DFT results

LaY₃AgAu (space group I4/mmm, tetragonal) | LDA (remark: doubtful: it includes the strain energy of another functional's geometry) | ΔH_mix relative to LaY₃Ag₂ (P4/mmm) and LaY₃Au₂ (P4/mmm): -3.265 meV per atom